compound  case  method  remark  result
B in place of one Cu atom in the top plane of the Cu(100) surface  -  rev-vdW-DF2  -  height of B above the clean surface's top atoms -0.51 Å; displacement of B from the lattice site 0.51 Å; distance from B to the nearest Cu 2.16 Å; Bader charge of B -0.26 e; largest displacement of a host atom 0.49 Å
B in place of one Si atom 4.2 Å below the Si-terminated TaSi2(10-12) surface  -  rev-vdW-DF2  -  height of B above the clean surface's top atoms -4.15 Å; displacement of B from the lattice site 0.02 Å; distance from B to the nearest Ta 2.44 Å; distance from B to the nearest Si 2.44 Å; Bader charge of B -0.73 e; largest displacement of a host atom 0.15 Å
B in place of one Ti atom in the top plane of the Si/Ti-terminated C54-TiSi2(131) surface  axes a < b < c, B relaxes off the site  rev-vdW-DF2  metastable, as the impurity lies lower away from the site  height of B above the clean surface's top atoms -0.93 Å; displacement of B from the lattice site 1.09 Å; distance from B to the nearest Si 2.03 Å; distance from B to the nearest Ti 2.36 Å; Bader charge of B -1.06 e; largest displacement of a host atom 0.30 Å
subsurface interstitial B under the Ru(0001) surface  1.7 B atoms/nm², most stable site up to 2.15 Å deep  rev-vdW-DF2  -  height of B above the clean surface's top atoms -0.56 Å; distance from B to the nearest Ru 1.94 Å; Bader charge of B 0.18 e
B in place of one Ru atom 4.2 Å below the Al/Ru-terminated RuAl(110) surface  B relaxes off the site  rev-vdW-DF2  -  height of B above the clean surface's top atoms -3.46 Å; displacement of B from the lattice site 1.00 Å; distance from B to the nearest Al 2.12 Å; distance from B to the nearest Ru 2.25 Å; Bader charge of B -0.69 e; largest displacement of a host atom 0.53 Å
subsurface interstitial B under the Al(111) surface  2.0 B atoms/nm², most stable site up to 2.15 Å deep  rev-vdW-DF2  -  height of B above the clean surface's top atoms -1.17 Å; distance from B to the nearest Al 2.15 Å; Bader charge of B -3.23 e
B in place of one Mo atom 4.4 Å below the Mo(110) surface  -  rev-vdW-DF2  -  height of B above the clean surface's top atoms -4.86 Å; displacement of B from the lattice site 0.62 Å; distance from B to the nearest Mo 2.37 Å; Bader charge of B -0.66 e; largest displacement of a host atom 0.09 Å
B replacing one Rh atom at a depth of 0.5 Å in Si-terminated RhSi(011) (MnP structure)  b < a < c setting, B relaxes off-site  rev-vdW-DF2  -  height of B above the clean surface's top atoms -2.11 Å; displacement of B from the lattice site 1.97 Å; distance from B to the nearest Si 2.06 Å; distance from B to the nearest Rh 2.19 Å; Bader charge of B -0.80 e; largest displacement of a host atom 0.20 Å
B in place of one Ti atom 2.2 Å below the TiN(100) surface  B moves off-site on relaxation  rev-vdW-DF2  run without spin, though it may be magnetic  height of B above the clean surface's top atoms -1.61 Å; displacement of B from the lattice site 0.95 Å; distance from B to the nearest N 1.47 Å; Bader charge of B 2.01 e; largest displacement of a host atom 0.32 Å
single B-for-Ti substitution 4.0 Å under the terminating Al plane of Al₃Ti(110)  B moves off-site on relaxation  rev-vdW-DF2  -  height of B above the clean surface's top atoms -2.66 Å; displacement of B from the lattice site 1.69 Å; distance from B to the nearest Al 2.18 Å; distance from B to the nearest Ti 2.21 Å; Bader charge of B -2.30 e; largest displacement of a host atom 0.38 Å